Computed values

Within r2SCAN, As4 Pd4 Ti1 Zr2 in No. 6 is found to have an electrons per atom (filled shells, Zr 4d) of 3.1, a band centre from the Fermi level (filled shells, Zr 4d) of -2.93 eV, an electrons per atom (filled shells, Ti 3d) of 2.8, a band centre from the Fermi level (filled shells, Ti 3d) of -2.18 eV, an electrons per atom (filled shells, Pd 4d) of 9.2 and a band centre from the Fermi level (filled shells, Pd 4d) of -3.70 eV.